The (100) surface of tetragonal ZrS (zirconium monosulfide) (space group P4/nmm) (t_film = 16.1 Å) was studied in r2SCAN, where its surface formation energy equals 1.26 J/m2.
monoclinic IrSiTe(010) surface (space group P2₁/c) (t_film = 12.5 Å) was studied in PET-OMat-S (machine-learned potential), where its surface formation energy equals 1.30 J/m2.
monoclinic ordered InP₀.₅Sb₀.₅(010) surface (space group P2₁/m) (t_film = 8.3 Å) was studied in r2SCAN, where its surface formation energy equals 0.44 J/m2.
Within PBEsol, the (101) surface of tetragonal Zr₃PdZn₂ intermetallic (space group P4/mmm) (t_film = 12.5 Å) is found to have a surface formation energy of 1.92 J/m2.
Within r2SCAN, monoclinic ordered Sn₀.₄Ge₀.₆Se₀.₈Te₀.₂(010) surface (space group Cm) (t_film = 4.1 Å) is found to have a surface formation energy of 0.19 J/m2.
Within HSE06, the (001) surface of orthorhombic Zr₃Sn intermetallic (space group Cmcm) (t_film = 5.1 Å) (remark: doubtful: it includes the strain energy of another functional's geometry) is found to have a surface formation energy of 1.62 J/m2.
wurtsalt ZrZnN₂(11-20) surface (t_film = 4.9 Å) was studied in PBEsol, where its surface formation energy equals 1.67 J/m2.
Within vdW-DF, tetragonal FeLuNO(110) surface (space group P4/mmm) (t_film = 9.2 Å) (remark: doubtful: it includes the strain energy of another functional's geometry) is found to have a surface formation energy of 0.79 J/m2.
Within PBEsol, the (11-20) surface of rhombohedral cesium lanthanum telluride (CsLaTe₂) (space group R-3m) (t_film = 11.7 Å) is found to have a surface formation energy of 0.45 J/m2.
The (100) surface of Ag4Al3 (space group Immm) (7.6 Å film) was studied in PBEsol, where its surface formation energy equals 1.15 J/m2.
Within MACE-MPA-0 (machine-learned potential), tetragonal ordered Hf₀.₅Zr₂.₅Ru₂(110) surface (space group P4/mmm) (t_film = 9.1 Å) is found to have a surface formation energy of 1.75 J/m2.
Within LDA, the (11-20) surface of trigonal vanadium molybdenum gallium carbide (VMo₃Ga₂C₂) (space group P3m1) (t_film = 6.0 Å) (remark: doubtful: it includes the strain energy of another functional's geometry) is found to have a surface formation energy of 2.84 J/m2.